Simulation summary

## Fe5Co (Cmmm), on the lattice of Fe5Ir
PBEsol+DMFT results
largest persistent d-electron local moment in the paramagnet: 2.228 μ_B
largest instantaneous d-shell magnetic moment: 2.590 μ_B

## PbVO2H (P4/mmm)
PBEsol+DMFT results
remark: not the ground state
largest persistent d-electron local moment in the paramagnet: 1.757 μ_B
largest instantaneous d-shell magnetic moment: 2.174 μ_B
quasiparticle mass enhancement: 5.103